Simulation summary

BiSbTe3 in P2/m, monoclinic, beryllium on the bismuth site, ordered alloy, chemical potentials referenced to the elemental phases by rev-vdW-DF2 with HSE06 band edges (remark: an unsure finite-size correction; not checked against measurements) → energy of defect formation with the Fermi level at the gap centre 0.51 eV, most stable charge state with the Fermi level at midgap -1 e